## amorphous InZnO_x (In/Zn = 2/1), In atom (with a share of the trapped electrons; neighbours O at 2.09, 2.14, 2.17 and 2.31 Å; nearest metal In at 2.83 Å; 2.7 Å from the defect) at interstitial H (charge -1; as a hydroxyl; nearest metals Zn at 2.4 Å, In at 2.6 Å, In at 2.7 Å, Zn at 2.8 Å and In at 2.9 Å)
DFT (r2SCAN) results
remark: not checked against measurements; a learned potential made the glass; it may ionize in a larger cell; metals trap two of the electrons, and in HSE06 such forms are almost never as stable as charge +1; includes a lasting rearrangement of the glass; without the cell's charged background, about 0.2 eV higher per unit of positive charge; with the core hole its sign may differ
initial-state In 1s binding-energy shift (relative to its element's mean in the defect-free film): 0.33 eV
initial-state In 1s binding-energy shift (relative to the same atom without the defect): 0.57 eV

## amorphous InGaO_x (In/Ga = 3/1), In atom (bonded to 6 O; 3.84 Å from the defect) at interstitial H (charge +1; as a hydroxyl; nearest metals Ga at 2.5 Å, In at 2.6 Å, In at 2.9 Å, In at 3.0 Å and In at 3.1 Å)
DFT (r2SCAN) results
remark: not checked against measurements; a learned potential made the glass; without the cell's charged background, about 0.2 eV higher per unit of positive charge; with the core hole its sign may differ
initial-state In 1s binding-energy shift (relative to its element's mean in the defect-free film): 0.10 eV
initial-state In 1s binding-energy shift (relative to the same atom without the defect): 0.18 eV

## amorphous InGaO_x (In/Ga = 1/1), In atom (bonded to 6 O; 2.99 Å from the defect) at interstitial H (charge -1; as H on metal; nearest metals Ga at 1.5 Å, Ga at 1.7 Å, Ga at 2.9 Å, In at 3.0 Å and In at 3.3 Å)
DFT (r2SCAN) results
remark: not checked against measurements; a learned potential made the glass; usually not the lowest form at this charge; without the cell's charged background, about 0.2 eV higher per unit of positive charge; with the core hole its sign may differ
initial-state In 1s binding-energy shift (relative to its element's mean in the defect-free film): -0.54 eV
initial-state In 1s binding-energy shift (relative to the same atom without the defect): 0.26 eV

## amorphous In-Ga-Zn oxide (In:Ga:Zn = 3:2:1), In atom (bonded to 5 O and 2 H; to 6 O without the defect; 1.96 Å from the defect) at an O vacancy holding two H (charge 0; as two H on metals; the missing O was bonded to 2 In and 1 Ga; nearest metals Ga at 2.0 Å, In at 2.0 Å, In at 2.2 Å, Ga at 3.2 Å and Ga at 3.4 Å)
DFT (r2SCAN) results
remark: not checked against measurements; a learned potential made the glass; with the core hole its sign may differ
initial-state In 1s binding-energy shift (relative to its element's mean in the defect-free film): 0.14 eV
initial-state In 1s binding-energy shift (relative to the same atom without the defect): 0.41 eV

## amorphous form of In2O3, In atom (bonded to 6 O; 3.92 Å from the defect) at interstitial H (charge -1; as a hydroxyl; nearest metals In at 2.6 Å, In at 2.7 Å, In at 2.7 Å, In at 2.7 Å and In at 2.9 Å)
DFT (r2SCAN) results
remark: not checked against measurements; a learned potential made the glass; it may ionize in a larger cell; metals trap two of the electrons, and in HSE06 such forms are almost never as stable as charge +1; without the cell's charged background, about 0.2 eV higher per unit of positive charge; with the core hole its sign may differ
initial-state In 1s binding-energy shift (relative to its element's mean in the defect-free film): -0.33 eV
initial-state In 1s binding-energy shift (relative to the same atom without the defect): -0.11 eV

## amorphous In-Ga-Zn-O (In:Ga:Zn = 3:1:1), In atom (bonded to 5 O; 3.35 Å from the defect) at interstitial H (charge -1; as H on metal; nearest metals In at 1.9 Å, In at 2.0 Å, Zn at 2.7 Å, Ga at 2.9 Å and In at 3.4 Å)
DFT (r2SCAN) results
remark: not checked against measurements; a learned potential made the glass; usually not the lowest form at this charge; without the cell's charged background, about 0.2 eV higher per unit of positive charge; with the core hole its sign may differ
initial-state In 1s binding-energy shift (relative to its element's mean in the defect-free film): 0.16 eV
initial-state In 1s binding-energy shift (relative to the same atom without the defect): -0.12 eV

## amorphous form of InGaZnO4, In atom (bonded to 4 O and 1 H; to 4 O without the defect; 1.81 Å from the defect) at an O vacancy with one H 3.5 Å away (charge -1; as H on metal; the missing O was bonded to 3 In and 1 Ga; the metals nearest to the vacant site are In at 1.6 Å, In at 1.8 Å, In at 2.2 Å, Zn at 3.5 Å and Ga at 3.6 Å)
DFT (r2SCAN) results
remark: not checked against measurements; a learned potential made the glass; metals trap two of the electrons, and in HSE06 such forms are almost never as stable as charge +1; without the cell's charged background, about 0.2 eV higher per unit of positive charge; with the core hole its sign may differ
initial-state In 1s binding-energy shift (relative to its element's mean in the defect-free film): -0.13 eV
initial-state In 1s binding-energy shift (relative to the same atom without the defect): -0.01 eV

## amorphous In-Ga oxide (In:Ga = 1:2), In atom (neighbours O at 2.11, 2.19, 2.19, 2.24, 2.24, 2.38 and 2.51 Å; nearest metal Ga at 3.19 Å; 3.24 Å from the defect) at interstitial H (charge +1; as a hydroxyl; nearest metals Ga at 2.3 Å, Ga at 2.4 Å, In at 2.5 Å, Ga at 3.0 Å and In at 3.0 Å)
DFT (r2SCAN) results
remark: not checked against measurements; a learned potential made the glass; without the cell's charged background, about 0.2 eV higher per unit of positive charge; with the core hole its sign may differ
initial-state In 1s binding-energy shift (relative to its element's mean in the defect-free film): 0.45 eV
initial-state In 1s binding-energy shift (relative to the same atom without the defect): 0.47 eV

## amorphous InGaO_x (In/Ga = 2/1), In atom (bonded to 6 O; 3.13 Å from the defect) at interstitial H (charge -1; as a hydroxyl; nearest metals In at 2.5 Å, Ga at 2.7 Å, In at 2.8 Å, In at 2.8 Å and Ga at 2.9 Å)
DFT (r2SCAN) results
remark: not checked against measurements; a learned potential made the glass; it may ionize in a larger cell; metals trap two of the electrons, and in HSE06 such forms are almost never as stable as charge +1; includes a lasting rearrangement of the glass; without the cell's charged background, about 0.2 eV higher per unit of positive charge; with the core hole its sign may differ
initial-state In 1s binding-energy shift (relative to its element's mean in the defect-free film): -0.71 eV
initial-state In 1s binding-energy shift (relative to the same atom without the defect): -0.32 eV

## amorphous In-Ga-Zn oxide (In:Ga:Zn = 2:1:3), In atom (bonded to 5 O and 1 H; to 5 O without the defect; 1.88 Å from the defect) at interstitial H (charge -1; as H on metal; nearest metals Zn at 1.9 Å, In at 1.9 Å, Zn at 2.1 Å, Zn at 2.2 Å and In at 3.4 Å)
DFT (r2SCAN) results
remark: not checked against measurements; a learned potential made the glass; usually not the lowest form at this charge; includes a lasting rearrangement of the glass; without the cell's charged background, about 0.2 eV higher per unit of positive charge; with the core hole its sign may differ
initial-state In 1s binding-energy shift (relative to its element's mean in the defect-free film): -0.29 eV
initial-state In 1s binding-energy shift (relative to the same atom without the defect): -0.45 eV

## amorphous InZnO_x (In/Zn = 5/1), In atom (bonded to 5 O and 1 H; to 6 O without the defect; 1.99 Å from the defect) at interstitial H (charge -1; as H on metal; nearest metals In at 1.9 Å, In at 2.0 Å, In at 2.9 Å, In at 3.1 Å and In at 3.3 Å)
DFT (r2SCAN) results
remark: not checked against measurements; a learned potential made the glass; usually not the lowest form at this charge; includes a lasting rearrangement of the glass; without the cell's charged background, about 0.2 eV higher per unit of positive charge; with the core hole its sign may differ
initial-state In 1s binding-energy shift (relative to its element's mean in the defect-free film): -0.31 eV
initial-state In 1s binding-energy shift (relative to the same atom without the defect): -0.02 eV

## amorphous In-Ga-Zn-O (In:Ga:Zn = 10:1:1), In atom (bonded to 5 O; 3.73 Å from the defect) at an O vacancy with one H 3.1 Å away (charge -1; as H on metal; the missing O was bonded to 4 In; the metals nearest to the vacant site are In at 1.7 Å, In at 1.9 Å, In at 2.2 Å, In at 3.1 Å and In at 3.7 Å)
DFT (r2SCAN) results
remark: not checked against measurements; a learned potential made the glass; it may ionize in a larger cell; metals trap two of the electrons, and in HSE06 such forms are almost never as stable as charge +1; without the cell's charged background, about 0.2 eV higher per unit of positive charge; with the core hole its sign may differ
initial-state In 1s binding-energy shift (relative to its element's mean in the defect-free film): -0.08 eV
initial-state In 1s binding-energy shift (relative to the same atom without the defect): -0.01 eV